Simulation summary

At the LDA level, CdAg2Se4 (space group I4_1/a) shows a formation energy from the elements of -0.04 eV per atom.